| Crystal | System | Functional | Remark | Result |
|---|---|---|---|---|
| B- and P-doped silica glass with B:P:Si = 3:2:14 (simulated as Si$_{28}$B$_6$P$_4$O$_{75}$) | reaction B-O + HBr → B-Br + H-O of one molecule with one B-O bond, one 1.38 Å B–O bond chosen for a low transition state, attacked B bonded to 3 O, leaving O bonded to 1 B and 1 Si at 127° to the bond, in the product | r2SCAN+rVV10 | the glass is a bond-switching model | Bader charge of the attacked B 2.23 e; Bader charge of the leaving O -1.49 e; Bader charge of the molecule's Br -0.60 e; Bader charge of the transferred H 0.67 e |
| borosilicate glass with an atomic ratio B:Si = 4:15 (modeled as Si$_{30}$B$_8$O$_{72}$) | reaction B-O + HCl → B-Cl + H-O of one molecule with one B-O bond, product structure for a typical bond of length 1.37 Å, where the B under attack has 3 O neighbors and the departing O has 1 B and 1 Si, at 131° to the bond | r2SCAN+rVV10 | the glass is a bond-switching model | Bader charge of the attacked B 2.32 e; Bader charge of the leaving O -1.46 e; Bader charge of the molecule's Cl -0.72 e; Bader charge of the transferred H 0.66 e |
| Si$_{28}$B$_{24}$N$_{54}$C$_8$H$_{10}$ model of amorphous SiBCN with 8 at.% hydrogen | reaction B-C + CH3OH → B-OCH3 + H-C of one molecule with one B-C bond, at one 1.6 Å bond picked as typical, with the attacked B bonded to 2 N and 1 C, and the leaving C to 2 B and 2 Si at angles of 92°, 118° and 121° to the bond, before the molecule comes | r2SCAN+rVV10 | the glass is a bond-switching model | Bader charge of the attacked B 2.13 e; Bader charge of the leaving C -2.61 e |